When thallium copper sulfide (TlCu2S2) [I4/mmm, #139] (r2SCAN structure) is calculated with PBEsol + Boltzmann transport with a constant relaxation time (remark: the same calculation in r2SCAN missed its lab check on Hall coefficients for a constant mean free path; so anisotropic that a polycrystal's value can lie far from the mean), the ordinary Hall coefficient for B ∥ a and ωcτ ≪ 1 at 295 K (RH < 0 for electrons) is 1.73 ×10⁻¹⁰ m³/C, the low-field ordinary RH (295 K, H ∥ c) is 2.05 ×10⁻¹⁰ m³/C and the direction-averaged ordinary low-field Hall coefficient RH at 295 K (negative for electrons) is 1.83 ×10⁻¹⁰ m³/C.

When lanthanum hafnium antimonide (La3HfSb5) [P6_3/mcm, #193] (r2SCAN structure) is calculated with r2SCAN + Boltzmann transport with a constant mean free path (remark: this method missed its lab check; without dispersion, so weakly bound layers or chains may lie too far apart; may not be converged; so anisotropic that a polycrystal's value can lie far from the mean), the ordinary Hall coefficient for B ∥ a and ωcτ ≪ 1 at 295 K (RH < 0 for electrons) is 14.7 ×10⁻¹⁰ m³/C, the low-field ordinary RH (295 K, H ∥ c) is 2.19 ×10⁻¹⁰ m³/C and the direction-averaged ordinary low-field Hall coefficient RH at 295 K (negative for electrons) is 10.5 ×10⁻¹⁰ m³/C.

We ran r2SCAN with spin–orbit coupling + Boltzmann transport with a constant relaxation time on V2GeC [P63/mmc] (r2SCAN structure) (remark: the same calculation in r2SCAN missed its lab check on Hall coefficients for a constant mean free path; the mean Hall coefficient's sign depends on the scattering that is assumed) and found that its ordinary Hall coefficient for B ∥ a and ωcτ ≪ 1 at 295 K (RH < 0 for electrons) is -0.616 ×10⁻¹⁰ m³/C, its low-field ordinary RH (295 K, H ∥ c) is -0.507 ×10⁻¹⁰ m³/C and its direction-averaged ordinary low-field Hall coefficient RH at 295 K (negative for electrons) is -0.579 ×10⁻¹⁰ m³/C.

When intermetallic LiAg2Al [Fm-3m, #225] (r2SCAN structure) is calculated with HSE06 + Boltzmann transport with a constant mean free path (remark: the same calculation in r2SCAN missed its lab check), the ordinary RH (295 K, B → 0) is 0.606 ×10⁻¹⁰ m³/C.

We ran r2SCAN + Boltzmann transport with a constant mean free path on intermetallic YMgCu4 [F-43m, #216] (r2SCAN structure) (remark: this method missed its lab check) and found that its ordinary RH (295 K, B → 0) is -0.773 ×10⁻¹⁰ m³/C.

When lutetium nickel germanide (Lu3Ni2Ge3) [Cmcm, #63] (r2SCAN structure, axes a < b < c) is calculated with r2SCAN with spin–orbit coupling + Boltzmann transport with a constant relaxation time (remark: the same calculation in r2SCAN missed its lab check on Hall coefficients for a constant mean free path; so anisotropic that a polycrystal's value can lie far from the mean), the ordinary Hall coefficient for B ∥ a and ωcτ ≪ 1 at 295 K (RH < 0 for electrons) is -6.11 ×10⁻¹⁰ m³/C, the weak-field ordinary Hall coefficient at 295 K with the magnetic field along the b axis is 6.00 ×10⁻¹⁰ m³/C, the low-field ordinary RH (295 K, H ∥ c) is 11.8 ×10⁻¹⁰ m³/C and the direction-averaged ordinary low-field Hall coefficient RH at 295 K (negative for electrons) is 3.91 ×10⁻¹⁰ m³/C.

When intermetallic Y5Ni2Bi [I4/mcm, #140] (r2SCAN structure) is calculated with LAK + Boltzmann transport with a constant relaxation time (remark: the same calculation in r2SCAN missed its lab check on Hall coefficients for a constant mean free path), the ordinary Hall coefficient for B ∥ a and ωcτ ≪ 1 at 295 K (RH < 0 for electrons) is 9.05 ×10⁻¹⁰ m³/C, the low-field ordinary RH (295 K, H ∥ c) is -6.57 ×10⁻¹⁰ m³/C and the direction-averaged ordinary low-field Hall coefficient RH at 295 K (negative for electrons) is 3.85 ×10⁻¹⁰ m³/C.

When ruthenium antimonide (RuSb) [Pnma, #62] (r2SCAN structure, axes b < a < c) is calculated with PBEsol + Boltzmann transport with a constant relaxation time (remark: the same calculation in r2SCAN missed its lab check on Hall coefficients for a constant mean free path; a component's sign depends on the scattering that is assumed), the ordinary Hall coefficient for B ∥ a and ωcτ ≪ 1 at 295 K (RH < 0 for electrons) is 2.44 ×10⁻¹⁰ m³/C, the weak-field ordinary Hall coefficient at 295 K with the magnetic field along the b axis is -3.28 ×10⁻¹⁰ m³/C, the low-field ordinary RH (295 K, H ∥ c) is 0.888 ×10⁻¹⁰ m³/C and the direction-averaged ordinary low-field Hall coefficient RH at 295 K (negative for electrons) is 0.015 ×10⁻¹⁰ m³/C.

We ran LAK + Boltzmann transport with a constant mean free path on intermetallic TlBi2 [P6/mmm, #191] (r2SCAN structure) (remark: the same calculation in r2SCAN missed its lab check; without dispersion, so weakly bound layers or chains may lie too far apart; the lattice has imaginary phonons at 295 K in one or more functionals; a component's sign depends on the scattering that is assumed) and found that its ordinary Hall coefficient for B ∥ a and ωcτ ≪ 1 at 295 K (RH < 0 for electrons) is -0.944 ×10⁻¹⁰ m³/C, its low-field ordinary RH (295 K, H ∥ c) is -4.73 ×10⁻¹⁰ m³/C and its direction-averaged ordinary low-field Hall coefficient RH at 295 K (negative for electrons) is -2.21 ×10⁻¹⁰ m³/C.

When molybdenum iridium boride (Mo2IrB2) [Pnnm, #58] (r2SCAN structure, axes c < a < b) is calculated with r2SCAN + Boltzmann transport with a constant mean free path (remark: this method missed its lab check; the mean Hall coefficient's sign depends on the scattering that is assumed; the bands' parts of the mean Hall coefficient nearly cancel, so unequal scattering could change even its sign), the ordinary Hall coefficient for B ∥ a and ωcτ ≪ 1 at 295 K (RH < 0 for electrons) is -2.63 ×10⁻¹⁰ m³/C, the weak-field ordinary Hall coefficient at 295 K with the magnetic field along the b axis is -0.958 ×10⁻¹⁰ m³/C, the low-field ordinary RH (295 K, H ∥ c) is 3.71 ×10⁻¹⁰ m³/C and the direction-averaged ordinary low-field Hall coefficient RH at 295 K (negative for electrons) is 0.041 ×10⁻¹⁰ m³/C.

We ran r2SCAN + Boltzmann transport with electron-phonon scattering on niobium nickel boride (NbNiB) [Cmcm, #63] (axes c < a < b) (remark: this method missed its lab check on Hall coefficients for a constant mean free path; so anisotropic that a polycrystal's value can lie far from the mean) and found that its ordinary Hall coefficient for B ∥ a and ωcτ ≪ 1 at 295 K (RH < 0 for electrons) is 2.20 ×10⁻¹⁰ m³/C, its weak-field ordinary Hall coefficient at 295 K with the magnetic field along the b axis is -0.678 ×10⁻¹⁰ m³/C, its low-field ordinary RH (295 K, H ∥ c) is 1.16 ×10⁻¹⁰ m³/C, its direction-averaged ordinary low-field Hall coefficient RH at 295 K (negative for electrons) is 0.893 ×10⁻¹⁰ m³/C and its μ_Hall (295 K, e-ph scattering only, from direction-averaged quantities) is 3.3 cm²/Vs.

When Lu3Pt4 [R-3] (r2SCAN structure) is calculated with HSE06 + Boltzmann transport with a constant relaxation time (remark: the same calculation in r2SCAN missed its lab check on Hall coefficients for a constant mean free path; the mean Hall coefficient's sign depends on the scattering that is assumed), the ordinary Hall coefficient for B ∥ a and ωcτ ≪ 1 at 295 K (RH < 0 for electrons) is -0.740 ×10⁻¹⁰ m³/C, the low-field ordinary RH (295 K, H ∥ c) is -2.26 ×10⁻¹⁰ m³/C and the direction-averaged ordinary low-field Hall coefficient RH at 295 K (negative for electrons) is -1.25 ×10⁻¹⁰ m³/C.

When lanthanum iridium arsenide (LaIrAs) [I4_1md, #109] (r2SCAN structure) is calculated with r2SCAN + Boltzmann transport with a constant relaxation time (remark: this method missed its lab check on Hall coefficients for a constant mean free path; a component's sign depends on the scattering that is assumed), the ordinary Hall coefficient for B ∥ a and ωcτ ≪ 1 at 295 K (RH < 0 for electrons) is 2.56 ×10⁻¹⁰ m³/C, the low-field ordinary RH (295 K, H ∥ c) is -0.801 ×10⁻¹⁰ m³/C and the direction-averaged ordinary low-field Hall coefficient RH at 295 K (negative for electrons) is 1.44 ×10⁻¹⁰ m³/C.

We ran HSE06 + Boltzmann transport with a constant mean free path on Y5Pt3 [P63/mcm] (r2SCAN structure) (remark: the same calculation in r2SCAN missed its lab check; the mean Hall coefficient's sign depends on the scattering that is assumed; so anisotropic that a polycrystal's value can lie far from the mean) and found that its ordinary Hall coefficient for B ∥ a and ωcτ ≪ 1 at 295 K (RH < 0 for electrons) is 0.066 ×10⁻¹⁰ m³/C, its low-field ordinary RH (295 K, H ∥ c) is 4.88 ×10⁻¹⁰ m³/C and its direction-averaged ordinary low-field Hall coefficient RH at 295 K (negative for electrons) is 1.67 ×10⁻¹⁰ m³/C.

We ran LAK + Boltzmann transport with a constant mean free path on intermetallic YCd3 [Cmcm, #63] (r2SCAN structure, axes c < a < b) (remark: the same calculation in r2SCAN missed its lab check; the mean Hall coefficient's sign depends on the scattering that is assumed) and found that its ordinary Hall coefficient for B ∥ a and ωcτ ≪ 1 at 295 K (RH < 0 for electrons) is -0.812 ×10⁻¹⁰ m³/C, its weak-field ordinary Hall coefficient at 295 K with the magnetic field along the b axis is -0.162 ×10⁻¹⁰ m³/C, its low-field ordinary RH (295 K, H ∥ c) is 4.31 ×10⁻¹⁰ m³/C and its direction-averaged ordinary low-field Hall coefficient RH at 295 K (negative for electrons) is 1.11 ×10⁻¹⁰ m³/C.

When CrB-type ZrNi (r2SCAN structure, axes a < c < b) is calculated with LAK + Boltzmann transport with a constant mean free path (remark: the same calculation in r2SCAN missed its lab check; the lattice has imaginary phonons at 295 K in one or more functionals; a component's sign depends on the scattering that is assumed), the ordinary Hall coefficient for B ∥ a and ωcτ ≪ 1 at 295 K (RH < 0 for electrons) is -0.278 ×10⁻¹⁰ m³/C, the weak-field ordinary Hall coefficient at 295 K with the magnetic field along the b axis is 0.871 ×10⁻¹⁰ m³/C, the low-field ordinary RH (295 K, H ∥ c) is -2.53 ×10⁻¹⁰ m³/C and the direction-averaged ordinary low-field Hall coefficient RH at 295 K (negative for electrons) is -0.647 ×10⁻¹⁰ m³/C.